Crystal, Symmetry, Method, Result
TbIr2Ge2, P4/nmm, DFT-r2SCAN, "rms displacement at 298 K (Tb, c) 0.090 Å; rms displacement at 298 K (Tb, perpendicular to c) 0.090 Å; rms displacement at 298 K (Ir, c) 0.075 Å; rms displacement at 298 K (Ir, perpendicular to c) 0.077 Å; rms displacement at 298 K (Ge, c) 0.084 Å; rms displacement at 298 K (Ge, perpendicular to c) 0.078 Å"
YVSe4, "P-1, No. 2", r²SCAN+rVV10, mean phonon frequency (Y) 135 cm-1; mean phonon frequency (V) 309 cm-1; mean phonon frequency (Se) 135 cm-1
Ba2MgSb2, Ibam, r²SCAN+rVV10 and r²SCAN, strongest infrared line 224 cm-1; strongest infrared line's intensity 269 km/mol; total infrared intensity 1169 km/mol; highest polar longitudinal frequency 257 cm-1
Hg2CdSeS2, "Cmc21, No. 36", r²SCAN+rVV10, percent change of axes for 1 percent of volume (a) 0.35; percent change of axes for 1 percent of volume (b) 0.35; percent change of axes for 1 percent of volume (c) 0.30